Simulation summary

Within ωB97X-D3(BJ), gaseous Sn(GeH3)Cl3 (name: trichloro(germyl)tin) is found to have a tin–germanium distance of 2.559 Å, a central atom–ligand distance d(Sn–Cl) of 2.304 Å, a θ_Cl-Sn-Cl of 106 degrees and a θ_Cl-Sn-Ge of 113 degrees.